First-principles data

Task: estimate the ωB97M-V/SMD//B3LYP-D4 with no outer waters result for the aqueous conversion of [MoCl3(OH)(H2O)2] (octahedral, triplet) to [MoCl3(OH)(H2O)2] (octahedral, singlet) (remark: not checked against measurements).
Answer: standard Gibbs free energy change at 25 °C 68.4 kJ mol⁻¹

Q: What does PBE0-D3(BJ)/SMD//B3LYP-D4 with no outer waters give for the aqueous conversion of [In(C7H5O3)(OH)(H2O)4]⁺ (octahedral, singlet, ligand bound by 1 carboxyl O, protonated at phenolic O) to [In(C7H4O3)(H2O)4]⁺ (octahedral, singlet, ligand bound by 1 carboxyl O and 1 phenolic O) (balanced by liquid water; ligand, in any protonation state: salicylate) (remark: not checked against measurements)?
A: The standard Gibbs free energy change at 25 °C is 6.5 kJ mol⁻¹.

Task: estimate the LC-ωPBE-D3(BJ)/SMD//B3LYP-D4 with no outer waters result for the aqueous conversion of [Hg(NH3)(OH)(H2O)2]⁺ (distorted seesaw, singlet) to [Hg(NH3)(OH)(H2O)]⁺ (T-shaped, singlet) (water in the balanced reaction taken as liquid) (remark: not checked against measurements).
Answer: standard Gibbs free energy change at 25 °C -6.8 kJ mol⁻¹

Task: estimate the ωB97M-V/SMD//B3LYP-D4 with no outer waters result for the aqueous conversion of [In(C4H4O5)(H2O)3]⁺ (octahedral, singlet, ligand bound by 1 alcohol OH and 2 carboxyl O, protonated at coordinated alcohol O) to [In(C4H5O5)(OH)(H2O)4]⁺ (octahedral, singlet, ligand bound by 1 carboxyl O, protonated at alcohol O and carboxyl O) (balanced by liquid water; ligand, in any protonation state: L-malate) (remark: not checked against measurements).
Answer: standard Gibbs free energy change at 25 °C 26.1 kJ mol⁻¹

Q: What does r2SCAN-D4/SMD//B3LYP-D4 with no outer waters give for the aqueous conversion of [Cu(C2H8N2)(OH)(H2O)2]⁺ (square pyramidal, doublet, ligand bound by 2 amine N) to [Cu(C2H8N2)(OH)(H2O)]⁺ (square planar, doublet, ligand bound by 2 amine N) (balanced by liquid water; ligand, in any protonation state: ethylenediamine) (remark: not checked against measurements)?
A: The standard Gibbs free energy change at 25 °C is 0.9 kJ mol⁻¹.

Task: estimate the ωB97M-V/SMD//B3LYP-D4 with no outer waters result for the aqueous conversion of [Mn(SO4)(H2O)5] (octahedral, sextet, ligand bound by 1 sulfuryl O) to [Mn(SO4)(H2O)4] (octahedral, sextet, ligand bound by 2 sulfuryl O) (balanced by liquid water; ligand, in any protonation state: sulfate) (remark: not checked against measurements).
Answer: standard Gibbs free energy change at 25 °C 7.6 kJ mol⁻¹

Task: estimate the ωB97M-V/SMD//B3LYP-D4 with no outer waters result for the aqueous conversion of [Co(NH3)(H2O)5]²⁺ (octahedral, quartet) to [Co(NH3)(H2O)4]²⁺ (trigonal bipyramidal, quartet) (water in the balanced reaction taken as liquid) (remark: not checked against measurements).
Answer: standard Gibbs free energy change at 25 °C 18.9 kJ mol⁻¹

Q: What does ωB97M-V/SMD//B3LYP-D4 with no outer waters give for the aqueous conversion of [ZnCl(OH)(H2O)2] (distorted tetrahedral, singlet) to [ZnCl(OH)(H2O)3] (trigonal bipyramidal, singlet) (water in the balanced reaction taken as liquid) (remark: not checked against measurements)?
A: The standard Gibbs free energy change at 25 °C is 11.6 kJ mol⁻¹.